According to LDA, BaCaTi2O6 [I-42m] (in the SrCaTi2O6 lattice) (remark: without LO-TO splitting) has a highest phonon wavenumber at q = 0 (without LO–TO splitting) of 847 cm⁻¹.
At the PBEsol level, MnCoO2 [I41/amd] shows a theoretical VBM–CBM gap of 0.00 eV.